According to r2SCAN+rVV10, GePbS₂ (space group Pmc2₁, orthorhombic) has an elastic shear modulus of 25 GPa and a Young's modulus E of 62 GPa.

According to DFT (PBEsol), rocksalt thorium mononitride (space group Fm-3m, cubic) has an elastic shear modulus of 91 GPa and a Young's modulus E of 237 GPa.

According to r2SCAN meta-GGA, the zirconium titanium germanide Zr₂Ti₃Ge₄ (space group P2₁/c, monoclinic) has an elastic shear modulus of 93 GPa and a Young's modulus E of 229 GPa.

At the r2SCAN meta-GGA level, the barium chromium nitride BaCrN₂ (space group P4/nmm, tetragonal) shows an elastic shear modulus of 44 GPa and a Young's modulus E of 117 GPa.

According to r2SCAN+rVV10, the cerium nickel boride CeNiB₄ (space group I4/mmm, tetragonal) has an elastic shear modulus of 158 GPa and a Young's modulus E of 377 GPa.

At the r2SCAN+rVV10 level, intermetallic ScZr₂Bi (space group I-4, tetragonal) shows an elastic shear modulus of 41 GPa and a Young's modulus E of 106 GPa.

According to r2SCAN meta-GGA, the lanthanum nickel zinc silicide La₂Ni₄ZnSi₃ (space group P4mm, tetragonal) has an elastic shear modulus of 46 GPa and a Young's modulus E of 121 GPa.

At the r2SCAN meta-GGA level, intermetallic AgCd₃ (space group P-6m2, hexagonal) shows an elastic shear modulus of 26 GPa and a Young's modulus E of 69 GPa.

According to r2SCAN meta-GGA, the rubidium tin bromide Rb₃SnBr₆ (space group R-3, rhombohedral) has an elastic shear modulus of 4 GPa and a Young's modulus E of 11 GPa.

According to r2SCAN+rVV10, the lanthanum scandium selenide LaSc₃Se₆ (space group P2₁/m, monoclinic) has an elastic shear modulus of 35 GPa and a Young's modulus E of 90 GPa.

At the r2SCAN meta-GGA level, SrSiTeO6 (space group P312) shows an elastic shear modulus of 64 GPa and a Young's modulus E of 163 GPa.

At the r2SCAN+rVV10 level, Ge2Te3 (space group P-3) shows an elastic shear modulus of 5 GPa and a Young's modulus E of 12 GPa.